DFT results

r2SCAN+rVV10 run on KLiReBr6 [P-31c] finished: conduction-band density-of-states effective mass = 9.4 m_0, effective DOS Nc (T = 300 K) = 7.2e+20 per cm³, separation between the lowest conduction band and the next one of the same spin = 0.00 eV, effective mass of a hole (m*h) = 8.3 m_0, mdh* = 7.3 m_0, effective DOS Nv (T = 300 K) = 4.9e+20 per cm³
r2SCAN run on RbCu(SeO4)2 [C2/m] finished: conduction-band density-of-states effective mass = 9.9 m_0, effective DOS Nc (T = 300 K) = 7.8e+20 per cm³, energy separation between the two lowest conduction bands = 4.25 eV, effective mass of a hole (m*h) = 3.1 m_0, mdh* = 8.6 m_0, effective DOS Nv (T = 300 K) = 6.3e+20 per cm³
r2SCAN+rVV10 run on Cs2AgBiCl6 double perovskite [Fm-3m] finished: conduction-band density-of-states effective mass = 0.98 m_0, effective DOS Nc (T = 300 K) = 2.5e+19 per cm³, energy separation between the two lowest conduction bands = 1.74 eV, effective mass of a hole (m*h) = 0.46 m_0, mdh* = 1.2 m_0, effective DOS Nv (T = 300 K) = 3.2e+19 per cm³
r2SCAN run on Ba(IO3)2 (barium iodate) [C2/c, monoclinic] finished: conduction-band density-of-states effective mass = 2.4 m_0, effective DOS Nc (T = 300 K) = 9.1e+19 per cm³, energy separation between the two lowest conduction bands = 0.33 eV, effective mass of a hole (m*h) = 2.5 m_0, mdh* = 4.9 m_0, effective DOS Nv (T = 300 K) = 2.7e+20 per cm³
r2SCAN run on CsTlSbF5 [Cmcm] finished: conduction-band density-of-states effective mass = 0.99 m_0, effective DOS Nc (T = 300 K) = 2.5e+19 per cm³, energy separation between the two lowest conduction bands = 0.18 eV, effective mass of a hole (m*h) = 8.2 m_0, mdh* = 7.6 m_0, effective DOS Nv (T = 300 K) = 5.3e+20 per cm³
r2SCAN+rVV10 run on AgHfCl6 [C2/m, monoclinic] finished: conduction-band density-of-states effective mass = 10 m_0, effective DOS Nc (T = 300 K) = 8.2e+20 per cm³, separation between the lowest conduction band and the next one of the same spin = 3.04 eV, effective mass of a hole (m*h) = 5.2 m_0, mdh* = 7.1 m_0, effective DOS Nv (T = 300 K) = 4.7e+20 per cm³
r2SCAN+U run on Sr2MnTeO6 [P2_1/c, monoclinic] finished: conduction-band density-of-states effective mass = 0.46 m_0, effective DOS Nc (T = 300 K) = 7.8e+18 per cm³, separation between the lowest conduction band and the next one of the same spin = 1.47 eV, effective mass of a hole (m*h) = 1.0 m_0, mdh* = 2.3 m_0, effective DOS Nv (T = 300 K) = 9e+19 per cm³
r2SCAN+rVV10 run on Eu4BiI5 [C2/m, monoclinic] finished: conduction-band density-of-states effective mass = 0.57 m_0, effective DOS Nc (T = 300 K) = 1.1e+19 per cm³, separation between the lowest conduction band and the next one of the same spin = 0.46 eV, effective mass of a hole (m*h) = 3.3 m_0, mdh* = 3.9 m_0, effective DOS Nv (T = 300 K) = 1.9e+20 per cm³
r2SCAN+U run on Fr2NaCeF6 [Fm-3m, cubic] finished: conduction-band density-of-states effective mass = 36 m_0, effective DOS Nc (T = 300 K) = 5.5e+21 per cm³, separation between the lowest conduction band and the next one of the same spin = 0.00 eV, energy separation to the opposite-spin conduction band minimum = 0.36 eV, mdh* = 31 m_0, effective DOS Nv (T = 300 K) = 4.3e+21 per cm³
r2SCAN run on Ag3AsSe3 [C2/c, monoclinic] finished: conduction-band density-of-states effective mass = 2.9 m_0, effective DOS Nc (T = 300 K) = 1.2e+20 per cm³, energy separation between the two lowest conduction bands = 0.10 eV, effective mass of a hole (m*h) = 1.1 m_0, mdh* = 1.9 m_0, effective DOS Nv (T = 300 K) = 6.3e+19 per cm³
r2SCAN+rVV10 run on Sr2CuO2IBr [I4mm, tetragonal] finished: conduction-band density-of-states effective mass = 2.2 m_0, effective DOS Nc (T = 300 K) = 8.3e+19 per cm³, separation between the lowest conduction band and the next one of the same spin = 3.70 eV, effective mass of a hole (m*h) = 0.62 m_0, mdh* = 2.3 m_0, effective DOS Nv (T = 300 K) = 8.5e+19 per cm³
r2SCAN+rVV10 run on FrCuCl6 [P-1, triclinic] finished: conduction-band density-of-states effective mass = 13 m_0, effective DOS Nc (T = 300 K) = 1.1e+21 per cm³, energy separation between the two lowest conduction bands = 1.62 eV, effective mass of a hole (m*h) = 4.3 m_0, mdh* = 8.4 m_0, effective DOS Nv (T = 300 K) = 6.1e+20 per cm³
r2SCAN run on Na2MgScF7 [Imma] finished: conduction-band density-of-states effective mass = 1.8 m_0, effective DOS Nc (T = 300 K) = 6.2e+19 per cm³, energy separation between the two lowest conduction bands = 0.15 eV, effective mass of a hole (m*h) = 16 m_0, mdh* = 14 m_0, effective DOS Nv (T = 300 K) = 1.4e+21 per cm³
r2SCAN+rVV10 run on RbSrSbS4 [P2_1/m, monoclinic] finished: conduction-band density-of-states effective mass = 0.85 m_0, effective DOS Nc (T = 300 K) = 2e+19 per cm³, energy separation between the two lowest conduction bands = 0.12 eV, effective mass of a hole (m*h) = 0.86 m_0, mdh* = 2.8 m_0, effective DOS Nv (T = 300 K) = 1.2e+20 per cm³
r2SCAN run on Cs3Sb2(NO3)3F6 [C2/c] finished: conduction-band density-of-states effective mass = 7.6 m_0, effective DOS Nc (T = 300 K) = 5.2e+20 per cm³, energy separation between the two lowest conduction bands = 0.00 eV, effective mass of a hole (m*h) = 6.7 m_0, mdh* = 6.9 m_0, effective DOS Nv (T = 300 K) = 4.6e+20 per cm³
r2SCAN run on Ba2MgB2S6 [R-3m, rhombohedral] finished: conduction-band density-of-states effective mass = 0.45 m_0, effective DOS Nc (T = 300 K) = 7.5e+18 per cm³, energy separation between the two lowest conduction bands = 1.24 eV, effective mass of a hole (m*h) = 0.58 m_0, mdh* = 0.75 m_0, effective DOS Nv (T = 300 K) = 1.6e+19 per cm³
r2SCAN+rVV10 run on GdTbO2Br2 [P4mm, tetragonal] finished: conduction-band density-of-states effective mass = 27 m_0, effective DOS Nc (T = 300 K) = 3.5e+21 per cm³, separation between the lowest conduction band and the next one of the same spin = 0.00 eV, effective mass of a hole (m*h) = 1.8 m_0, mdh* = 2.0 m_0, effective DOS Nv (T = 300 K) = 6.9e+19 per cm³
r2SCAN run on CuInVO5 [P2_1/c, monoclinic] finished: conduction-band density-of-states effective mass = 18 m_0, effective DOS Nc (T = 300 K) = 1.9e+21 per cm³, separation between the lowest conduction band and the next one of the same spin = 0.00 eV, effective mass of a hole (m*h) = 12 m_0, mdh* = 7.4 m_0, effective DOS Nv (T = 300 K) = 5.1e+20 per cm³
r2SCAN+rVV10 run on CsAlPo2 [C2/c, monoclinic] finished: conduction-band density-of-states effective mass = 1.3 m_0, effective DOS Nc (T = 300 K) = 3.7e+19 per cm³, energy separation between the two lowest conduction bands = 0.41 eV, effective mass of a hole (m*h) = 0.72 m_0, mdh* = 1.1 m_0, effective DOS Nv (T = 300 K) = 2.9e+19 per cm³
r2SCAN run on K2Li2PuO4 [C2/m, monoclinic] finished: conduction-band density-of-states effective mass = 17 m_0, effective DOS Nc (T = 300 K) = 1.7e+21 per cm³, separation between the lowest conduction band and the next one of the same spin = 0.01 eV, effective mass of a hole (m*h) = 24 m_0, mdh* = 20 m_0, effective DOS Nv (T = 300 K) = 2.3e+21 per cm³
r2SCAN+rVV10 run on C14H19NO4 [P-1] finished: conduction-band density-of-states effective mass = 5.1 m_0, effective DOS Nc (T = 300 K) = 2.9e+20 per cm³, energy separation between the two lowest conduction bands = 0.16 eV, effective mass of a hole (m*h) = 11 m_0, mdh* = 8.6 m_0, effective DOS Nv (T = 300 K) = 6.4e+20 per cm³
r2SCAN run on K2CaNb2O7 [I4/mmm] finished: conduction-band density-of-states effective mass = 1.2 m_0, effective DOS Nc (T = 300 K) = 3.2e+19 per cm³, energy separation between the two lowest conduction bands = 0.08 eV, effective mass of a hole (m*h) = 3.7 m_0, mdh* = 8.6 m_0, effective DOS Nv (T = 300 K) = 6.4e+20 per cm³
r2SCAN+U run on Na6NiCl8 [Fm-3m, cubic] finished: conduction-band density-of-states effective mass = 7.3 m_0, effective DOS Nc (T = 300 K) = 5e+20 per cm³, separation between the lowest conduction band and the next one of the same spin = 0.00 eV, effective mass of a hole (m*h) = 4.6 m_0, mdh* = 4.8 m_0, effective DOS Nv (T = 300 K) = 2.6e+20 per cm³
r2SCAN+rVV10 run on RbGdTe4 [P4/nbm] finished: conduction-band density-of-states effective mass = 2.4 m_0, effective DOS Nc (T = 300 K) = 9.4e+19 per cm³, separation between the lowest conduction band and the next one of the same spin = 0.00 eV, effective mass of a hole (m*h) = 0.47 m_0, mdh* = 1.0 m_0, effective DOS Nv (T = 300 K) = 2.5e+19 per cm³